Simulation summary

We ran r²SCAN on GaScO3 (R-3, #148) (remark: doubtful: it includes the strain energy of another functional's geometry) and found that its energy of mixing from Ga2O3 and Sc2O3 in the R-3 structure is -1.894 meV/atom.
We ran r²SCAN on Sc3GaO6 (R3) (remark: doubtful: it includes the strain energy of another functional's geometry) and found that its energy of mixing from Ga2O3 and Sc2O3 in the R-3 structure is 15.82 meV/atom.